In the lab, FePt3 (Cu3Au type, Pm-3m) at ambient pressure shows an ordered moment of 3.3 μB (for Fe, atomically ordered, neutron diffraction).
Task: estimate the r2SCAN result for L12 FePt3 (space group Pm-3m) (at 2.5 GPa) (remark: not the ground state).
Answer: N(E) within ~0.2 eV of EF 0.752 states/eV per atom, avg. Fermi velocity vF 4.218 10⁵ m/s, spin polarisation of the electronic states near the Fermi level -26.33 % and maximum atom-resolved spin moment 3.500 Bohr magnetons

Task: estimate the HSE06 result for TaMo (space group C2/m).
Answer: N(E) within ~0.2 eV of EF 0.535 states/eV per atom, G_VRH 96.47 GPa, Young's modulus (Voigt–Reuss–Hill average) 255.5 GPa, Poisson's ratio from the Hill-averaged bulk and shear moduli 0.324, isotropic aggregate VP 5.180 km/s and S-wave velocity of the polycrystalline material 2.641 km/s

Task: estimate the optB88-vdW result for Ba2SrFeO6 (space group Fm-3m).
Answer: N(E) within ~0.2 eV of EF 0.461 states/eV per atom, spin polarisation of the electronic states near the Fermi level -97.16 % and maximum atom-resolved spin moment 2.342 Bohr magnetons

Task: estimate the PBEsol result for Sc4SnC2Se (space group #187).
Answer: N(E) within ~0.2 eV of EF 0.256 states/eV per atom

Q: What does GAM give for WRu3 (space group Imm2) (-4.5% uniaxial strain along [001], other dimensions held)?
A: The N(E) within ~0.2 eV of EF is 0.807 states/eV per atom and the avg. Fermi velocity vF is 4.560 10⁵ m/s.

Task: estimate the r2SCAN result for YPd5Al2 (space group I4/mmm) (at 15 GPa).
Answer: N(E) within ~0.2 eV of EF 0.233 states/eV per atom

Q: What does PBEsol+SOC give for Co7Cu (space group #225)?
A: The N(E) within ~0.2 eV of EF is 1.237 states/eV per atom, the maximum atom-resolved spin moment is 1.622 Bohr magnetons and the max. abs. orbital moment on a single atom is 0.076 Bohr magnetons.

Q: What does BEEF-vdW give for NbNiNO (space group #129)?
A: The N(E) within ~0.2 eV of EF is 0.525 states/eV per atom.